Simulation summary

## rhombohedral Fe$_2$Ir$_3$ [#166]
DFT-r2SCAN results
bulk modulus K: 275 GPa

## CuInTiSe3 [Cmcm]
DFT-r2SCAN results
bulk modulus K: 39 GPa

## tetragonal HfTiInAl [#99]
DFT-r2SCAN results
bulk modulus K: 109 GPa

## rhombohedral Mn$_3$TiO$_8$ [#166]
r2SCAN+U+rVV10 results
bulk modulus K: 80 GPa